Computed values

With optB88-vdW//rev-vdW-DF2, we obtain for the elementary step CH₃C(C)C(CH₂)(CH₃)O* + * → CH₃C(C)C(CH)(CH₃)O* + H* on Ru(0001) (remark: the same calculation in rev-vdW-DF2 missed its lab check) an activation barrier from the adsorbed reactant of 0.64 eV.
Calculations on the reaction SiBrCl* → SiBr* + Cl* on Si-terminated HfSi(210) (axes b < c < a) with optB88-vdW//rev-vdW-DF2 (remark: the same calculation in rev-vdW-DF2 missed its lab check) yield an activation barrier from the adsorbed reactant of 0.07 eV.
With r²SCAN+rVV10//rev-vdW-DF2, we obtain for the elementary step CNH* + * → CN* + H* on RuAl(100) with Al termination (remark: the same calculation in rev-vdW-DF2 missed its lab check; a much lower path may exist) an activation barrier from the adsorbed reactant of 1.36 eV.
With optB88-vdW//rev-vdW-DF2, we obtain for the reaction SiH2Cl2* → SiHCl2* + H* on Si-terminated TaSi2(10-12) (remark: the same calculation in rev-vdW-DF2 missed its lab check) an activation barrier from the adsorbed reactant of 0.05 eV and an energy of the transition state relative to the gas-phase reactant of -0.68 eV.
With r²SCAN+rVV10//rev-vdW-DF2, we obtain for the reaction Al(C2H5)* → Al* + C2H5* on Al/Sc-terminated Al3Sc(111) precovered with 13.8 Al per nm² (in-plane cell area 1.16 nm²) (remark: the same calculation in rev-vdW-DF2 missed its lab check on clean surfaces' barriers; the saddle has no imaginary mode on a rigid slab) an activation barrier from the adsorbed reactant of 0.96 eV, a reverse activation barrier from the separately adsorbed products of 0.59 eV and an energy of the transition state less that on the clean surface, both relative to the gas of 0.05 eV.
With r²SCAN+rVV10//rev-vdW-DF2, we obtain for the reaction HCO* → CH* + O* on Ir(211) (remark: the same calculation in rev-vdW-DF2 missed its lab check) an activation barrier from the adsorbed reactant of 0.95 eV.
With rev-vdW-DF2, we obtain for the elementary step SiBr₂CH₃* + * → SiBrCH₃* + Br* on Mo(110) (remark: this method missed its lab check; a reactant or product has no intact minimum; further bonds break past the saddle) an activation barrier from the adsorbed reactant of 0.12 eV.
Calculations on the surface reaction cyclo[C(CH₂CH₃)(SiI₂)CHCHCHCH]* → cyclo[C(CH₂CH₃)(SiI)CHCHCHCH]* + I* over the Si-terminated (111) plane of CoSi₂ with optB88-vdW//rev-vdW-DF2 (remark: the same calculation in rev-vdW-DF2 missed its lab check; the saddle has no imaginary mode on a rigid slab) yield an activation barrier from the adsorbed reactant of 0.00 eV.
Calculations on the reaction CHNH* → CH* + NH* on Si-terminated Mo3Si(110) with rev-vdW-DF2 (remark: this method missed its lab check) yield an activation barrier from the adsorbed reactant of 0.95 eV.
Calculations on decomposition of adsorbed COH to adsorbed OH and adsorbed atomic carbon on the Rh(111) surface with rev-vdW-DF2 (remark: this method missed its lab check) yield an activation barrier from the adsorbed reactant of 1.71 eV.
Calculations on the reaction Mo((CH3)3CN)2(NH3)* → Mo((CH3)3CN)(NH3)* + (CH3)3CN* on Mo/N-terminated β-Mo2N(001) with optB88-vdW//rev-vdW-DF2 (remark: the same calculation in rev-vdW-DF2 missed its lab check; the program warned about an electronic state) yield an activation barrier from the adsorbed reactant of 1.38 eV.
With optB88-vdW//rev-vdW-DF2, we obtain for the elementary step SiCl(CH₃)₂* + * → Si(CH₃)₂* + Cl* on Co(0001) (remark: the same calculation in rev-vdW-DF2 missed its lab check) an activation barrier from the adsorbed reactant of 0.05 eV.